Calculated properties

Crystal  Space group  Case  Method  Remark  Result
elementary step *SiN(CH3)2 → *N(CH3)2 + *Si on the Co/Si-terminated (100) facet of CoSi  -  -  harmonic transition-state theory on RPBE//rev-vdW-DF2  no saddle was found on the path  log₁₀ of the forward rate constant k_f (s⁻¹) at 200 °C 11.6; log₁₀ of the forward rate constant k_f (s⁻¹) at 300 °C 12.1; log₁₀ of the forward rate constant k_f (s⁻¹) at 400 °C 12.5; log10 of the backward rate constant in site⁻¹ s⁻¹ at 300 °C and unit coverages 9.9
zinc blende GaAs  F-43m, No. 216  point defect V(Ga), charge 0, spin 3/2, about C3v symmetry, nucleus: As with 4 Ga at 2.45 to 2.47 Å, 4.02 Å from the atom with the most spin, mean of 3 alike  HSE06 hybrid DFT  rough, as it's sensitive to the k-mesh  ⁷⁵As nuclear quadrupole coupling constant 17.2 MHz; asymmetry parameter η 0.12